First-principles data

Within PET-OMat-S (machine-learned potential), potassium magnesium antimonide (KMgSb) [P63/mmc] is found to have a formation enthalpy of -0.46 eV atom⁻¹.